Computed values

Crystal  Space group  System  Functional  Remark  Result
AgCu2SbSe4  I-4, tetragonal  -  r2SCAN+rVV10  -  volume 23.8 Å3/atom
LiMoN2  P6_3/mmc, hexagonal  neutral V(N), N-rich limit  DFT (r2SCAN)  -  formation enthalpy -1.26 eV
V2Sb  I4/mmm  -  DFT (r2SCAN)  -  Wulff shape elongation 1; flatness of the equilibrium crystal habit 2.39; area fraction of the dominant facet family in the Wulff shape 53 %; mean specific surface energy of the Wulff polyhedron 1.07 J/m²; E_f of a 5 nm nanoparticle -0.097 eV atom⁻¹; degree of sphericity of the equilibrium crystal habit 0.80
Zn7Si9Sb16  P-4  -  DFT (r2SCAN)  -  ΔEf 0.05 eV atom⁻¹
Tb2Ni2Sn  Immm, orthorhombic  -  DFT (r2SCAN)  -  ρ_calc 9.29 g/cm3; ΔE vs. competing phases 12 meV per atom; Fermi-level density of states 0.63 per eV per atom
CrHf4N5  R-3m  neutral N vacancy, N-rich  DFT (r2SCAN)  -  formation enthalpy 2.71 eV
zinc metagermanate ilmenite  -  (0001) facet  the study of adsorption in HSE06 (starting from r2SCAN's structures)  -  E_ads of H2O (HSE06) -0.65 eV; E_ads of NH3 (HSE06) -0.74 eV; H2O adsorption energy minus NH3 adsorption energy with the HSE06 hybrid functional 0.08 eV
Ti4TaN4  I4/m  interstitial C  DFT (r2SCAN)  -  interstitial carbon binding energy 1.57 eV; effective volume of one added carbon atom 3.2 Å^3; net spin moment change of the simulation cell after inserting one carbon atom 0.00 μB
Cu2MgSiTeSe3  Cm, monoclinic  -  the study of doping limits (r2SCAN+rVV10, against HSE06's band edges)  -  n-type doping limit below the CBM 1.33 eV; p-type doping limit above the VBM -0.19 eV
Ca3Pd2Cu  Pnma, orthorhombic  -  DFT (r2SCAN)  -  incompressibility 46 GPa
Sm2Mg2Zn15  R-3m, rhombohedral  -  DFT (r2SCAN)  -  ρ_calc 7.15 g/cm3; ΔE vs. competing phases 11 meV per atom; Fermi-level density of states 0.23 per eV per atom
Er5GeS4  I4/m  -  RPBE  −1.21 eV on another face  RPBE adsorption energy of OH -1.44 eV